{"formula": "Pd2AlGa", "sg": "P4/mmm, No. 123", "xc": "DFT-r2SCAN", "DOS near EF (about ±0.2 eV) [states/eV per atom]": 0.304, "Fermi-surface average of vF [10⁵ m/s]": 9.955}
{"formula": "Pb3SnO", "sg": "Pm-3m, No. 221", "case": "at the lattice parameters of Ca3SnO", "xc": "DFT-HSE06", "DOS near EF (about ±0.2 eV) [states/eV per atom]": 0.170}